DFT results

| Crystal | Space group | System | Method | Remark | Result |
|---|---|---|---|---|---|
| erbium oxyfluoride | Pnma | - | HSE | 4f levels left out | calculated minimum direct band gap 7.40 eV; calculated band-gap energy (incl. SOC) 7.31 eV |
| gold titanium nitride (Au9Ti24N16) | Cm | (001) facet | r²SCAN | - | E_vac − EF 4.27 eV |
| Bi2Se2S | Pnma | (301) facet | r2SCAN+rVV10 | - | E_surf 0.33 J/m2 |
| Cs3CuSi2Te2S4 | C2/c | - | r2SCAN+rVV10 | - | net magnetization 0.00 μB/atom |
| Ni2W4O11Te2 | I4/mmm | - | r²SCAN | - | compression modulus 138 GPa |
| hafnium niobium silicide (Hf3Nb2Si3) | P63/mcm | - | r²SCAN | - | mass per unit volume 9.59 g cm⁻³; E_hull (compound itself excluded from the hull) 12 meV/atom; atomisation energy per atom 6.56 eV/atom; DOS(EF) 0.54 per eV per atom |
| yttrium copper magnesium sulfide (YCuMg3S5) | C2/m | - | HSE | - | calculated VBM–CBM gap 2.40 eV |
| tantalum tungsten oxide (TaWO5) | C2/c | - | r2SCAN+U | - | surface oxygen vacancy formation energy 3.95 eV |
| Nb-W-Os compound Nb5WOs2 | R-3m | - | r²SCAN | - | formation energy per atom -0.26 eV/atom |
| Ti8C2N3 | C2/m | - | r²SCAN | - | V/N 11.8 Å3/atom |
| barium palladium sulfide (BaPdS2) | Cmcm | - | HSE06 with spin-orbit coupling | - | calculated VBM–CBM gap 1.32 eV |
| Rh-Al compound Rh3Al | I4/mmm | (213) facet | r²SCAN | - | E_vac − EF 4.71 eV |